Simulation summary

Formula; Symmetry; Method; Result
Na2CN2; I4/mmm; a learned potential, harmonic, on a structure that the potential relaxed and DFT didn't; "lowest zone-center optical phonon frequency (MLIP, imaginary shown as negative) 138 cm^-1; MLIP highest zone-center phonon frequency without the non-analytical correction 1971 cm^-1; lowest vibrational wavenumber among modes that double the unit cell (machine-learned force field, negative when imaginary) 26 cm^-1; most negative phonon frequency (MLIP, 0 if no imaginary modes) 0 cm^-1; MLIP maximum phonon frequency 2156 cm^-1; mean phonon frequency ⟨ω⟩ (MLIP) 458 cm^-1"
K2SeS2; Cmc21, #36; an optimally tuned hybrid with spin-orbit coupling; calculated band gap E_g 2.81 eV
EuCl9; P1; r2SCAN+rVV10; formation energy from the elements -1.02 eV atom⁻¹
OsPtO4; Cmmm, #65; r2SCAN meta-GGA; "largest site-resolved magnetic moment 0.67 μ_B; magnetization 0.00 T; absolute DOS spin polarization at E_F 0.0 %; ferromagnetic stabilization energy relative to the lowest competing magnetic order -6.4 meV per magnetic atom"